Calculated properties

At the GGA-PBEsol level, Pt₅Zn₃ [No. 166] shows a calculated energy gap of 0.00 eV. According to GGA-PBEsol, Cd3STeSe [Cm] has a mass per unit volume of 5.530 g/cm^3, a nearest-neighbor distance averaged over all atoms of 2.607 Å, a lattice parameter a of 22.52 Å, a b of 4.343 Å, a c-axis lattice parameter of 7.489 Å and a conventional-cell β of 109.2 °. According to HSE06 hybrid DFT, Rb₂Ga₂SiGe [No. 187] ((0001) in-plane biaxial strain of +3%) has a lowest zone-centre optic mode frequency (negative when imaginary) of 41.52 1/cm. According to optPBE-vdW, Ir₂Cu₂Ni [No. 166] has a net magnetization of 0.02 μB/atom. At the LDA+U level, Na2Hf2O5 [C2/m] shows an electron effective mass of 0.52 m_0. According to GGA-PBEsol, TmBi₂S₄Br [No. 123] has an electronic DOS in a window of about ±0.2 eV centered on the Fermi energy of 0.930 states/eV per atom, a spin polarization ratio near the Fermi energy of -83.02 % and a highest spin magnetic moment among all atomic sites of 1.552 μ_B. At the HSE06 hybrid DFT level, LuY₂N₃ [No. 44] shows a mass per unit volume of 6.177 g/cm^3, a nearest-neighbor distance averaged over all atoms of 2.238 Å, a lattice parameter a of 3.685 Å, a b of 11.06 Å, a c-axis lattice parameter of 5.210 Å and an average Y-site bond length (4 nearest neighbors) of 2.271 Å. According to HSE06+D3(BJ), Sn₃Se₂Te₄ [No. 164] (lattice parameters set to Zr₃Se₂Te₄ values) has an electronic DOS in a window of about ±0.2 eV centered on the Fermi energy of 0.255 states/eV per atom. At the r2SCAN meta-GGA level, delafossite PdCoO₂ ((10-10) in-plane biaxial strain of +1.6%) shows a volume per atom of 10.4 Å^3/atom. At the GFN1-xTB (tight binding) level, ZrMoSe4 [P-6m2] (remark: doubtful: it relaxed to a cell whose proportions differ from the given one's by over 8%) shows an elastic stiffness coefficient c33 of 67.06 GPa, an elastic stiffness coefficient c44 of 4.03 GPa and a Poisson's ratio (Hill) of 0.344. According to vdW-DF2, SrHfV₂O₈ [No. 12] has a lowest zone-centre optic mode frequency (negative when imaginary) of 46.43 1/cm. At the r2SCAN meta-GGA level, Mg₂PbGePAs₃ [No. 1] shows an enthalpy of formation of -0.31 eV atom⁻¹. At the r2SCAN meta-GGA level, SnHgZn₃S₃Te₂ [No. 8] (remark: without LO-TO splitting) shows an ω_max(Γ) of 315 1/cm. According to r2SCAN meta-GGA, CaMg₃Rh₄N₄ [No. 139] has a mass per unit volume of 6.086 g/cm^3, a nearest-neighbor distance averaged over all atoms of 2.031 Å, a lattice parameter a of 6.453 Å, a c-axis lattice parameter of 7.610 Å, a mean nearest-neighbour (NN) distance of calcium for a coordination number of 4 of 2.382 Å and a mean nearest-neighbour (NN) distance of magnesium for a coordination number of 4 of 2.249 Å. At the r2SCAN+SOC level, TiSi4TaC6 [P3m1] (+2.4% biaxial strain in the (10-10) plane, other dimensions held) shows a strain energy per atom of 20.19 meV per atom and a half-trace of the in-plane stress tensor (compression negative) of 11.21 GPa. According to GGA-PBEsol, La₃O₄Br [No. 123] has a lowest zone-centre optic mode frequency (negative when imaginary) of 28.58 1/cm, an average ε∞ of 4.528, a zero-frequency electronic refractive index (directional average) of 2.128 and a birefringence Δn (ne − no) of -0.167. At the GGA-PBEsol level, W₂NbMo [No. 2] shows a bulk modulus B0 of 277 GPa. At the GGA-PBEsol level, W₂SiP [No. 99] shows a volume per atom of 13.7 Å^3/atom. At the SOGGA11-X level, Au₂HPS₄ [No. 1] ((001) in-plane biaxial strain of +1%) shows a calculated minimum vertical band gap of 5.014 eV. According to GGA-PBEsol, Rh7Ga [Fm-3m] (+2.4% uniaxial strain along [001], other dimensions held) (remark: without LO-TO splitting) has an ω_max(Γ) of 255 1/cm. According to HSE06 hybrid DFT, Nb₂MnVPt₄ [No. 65] (remark: without LO-TO splitting) has an ω_max(Γ) of 255 1/cm. According to HISS, HfTi3CN [Amm2] has a calculated energy gap of 0.00 eV. At the HSE06+BSE level, delafossite silver aluminate [No. 166] shows a ground-state direct-exciton binding energy of 0.431 eV, a lowest bright exciton energy of 3.880 eV and a n at 589 nm including e–h interaction of 2.474. At the rVV10 level, Ti₃SSe₅ [No. 156] shows a bulk modulus B0 of 39 GPa.